[GGA-PBEsol] α-aluminum oxide [R-3c], P_{O}, neutral charge state with 1 unpaired electron: distance between P and its 2 nearest Al neighbours = 2.11 Å, spring constant along the P–Al axis for each of the 2 nearest Al atoms = 18.3 eV/Å², P–Al distance (3rd to 4th nearest Al atoms) = 2.23 Å, P–Al stretching force constant for the 3rd to 4th nearest Al atoms = 9.8 eV/Å²